tetragonal Fe3GaAl2 intermetallic (P4/mmm), (110) face | r2SCAN meta-GGA | E_surf: 1.8 J/m²
BaAlBO4 (Cm) | derived from diffusion Monte Carlo on cohesion (with LDA's fixed nodes) and from the RPA on formation and cohesion (on r²SCAN's orbitals) | cohesive energy missed by the RPA: 0.24 eV/atom
Li2Ta3N5 (C2/m) | r2SCAN meta-GGA | shear modulus μ: 173 GPa | tensile modulus: 423 GPa
tetragonal La5Sb4S (I4/m), (001) face | r2SCAN meta-GGA | work function φ: 3.3 eV
rhombohedral YBiO3 (yttrium bismuth oxide) (R3c) | r²SCAN+rVV10 | bulk modulus: 71 GPa
orthorhombic Sc4SiS2 (Cmc21) | r2SCAN meta-GGA | mass per unit volume: 3.33 g/cc | ΔE vs. competing phases: 32 meV per atom | cohesive energy per atom: 5.30 eV/atom | electronic density of states at the Fermi level N(EF): 0.66 per eV per atom
D022 titanium trialuminide, (001) face | r2SCAN meta-GGA | E_surf: 1.9 J/m²
orthorhombic Rh2Sn intermetallic (Pnma) | r2SCAN meta-GGA (remark: the magnetic order is undecided) | maximum local magnetic moment: 0.21 μB | spontaneous magnetization: 0.08 T | magnitude of the spin polarization at the Fermi level: 25 % | lowest energy among non-FM spin configurations, referenced to FM: 4 meV per magnetic atom
orthorhombic KCuHfS3 (potassium copper hafnium sulfide) (Cmcm), (010) face | r2SCAN meta-GGA | E_surf: 0.3 J/m²
hexagonal Zn2Mo3O8 (zinc molybdenum oxide) (P63mc) | r²SCAN+U | bulk modulus: 191 GPa
double perovskite Ba2ScNbO6 (Fm-3m) | evGW0 | computed energy band gap: 4.9 eV
orthorhombic Sc3GeSe2 (Immm), (010) face | r2SCAN meta-GGA | E_surf: 0.7 J/m²